{"formula": "elementary step CH3CH(CH3)OH* → CH3CH(CH2)OH* + H* on F-covered Mo(110) with 10.7 preadsorbed F atoms per nm²", "case": "slab cell with a surface area of 1.12 nm²", "xc": "r2SCAN+rVV10//rev-vdW-DF2", "remark": "the same calculation in rev-vdW-DF2 missed its lab check on clean surfaces' barriers; the layer has a lower arrangement that the search missed; the layer rearranges into a higher form than its reference, and a lower one may exist; any barrier to entering the layer is left out", "transition-state energy referenced to the vapor-phase reactant [eV]": -0.33}
{"formula": "reaction Ir(C2H4)2(acac)* → Ir(C2H4)2* + acac* on Ir(111) precovered with 7.4 O per nm²", "case": "1.61 nm² cell, acac: acetylacetonate", "xc": "RPBE//rev-vdW-DF2", "transition-state energy referenced to the vapor-phase reactant [eV]": 2.30, "ETS(covered) − ETS(clean), both relative to the gas phase [eV]": 1.66}
{"formula": "reaction Rh(EtCp)(cod)* → Rh(cod)* + (EtCp)* on Rh(111) precovered with 5.7 CO per nm²", "case": "1.57 nm² cell, cod: 1,5-cyclooctadiene", "xc": "optB88-vdW//rev-vdW-DF2", "remark": "the same calculation in rev-vdW-DF2 missed its lab check on clean surfaces' barriers; any barrier to entering the layer is left out; the saddle is mainly another motion than the bond's breaking", "transition-state energy referenced to the vapor-phase reactant [eV]": -2.43}
{"formula": "dissociation of adsorbed CH3CH2OH into adsorbed CH3CH2O and H on CH2CHCH2-precovered Ru(0001) (2.9 CH2CHCH2 per nm²)", "case": "slab cell with a surface area of 1.02 nm²", "xc": "RPBE//rev-vdW-DF2", "remark": "any barrier to entering the layer is left out", "transition-state energy referenced to the vapor-phase reactant [eV]": 0.98}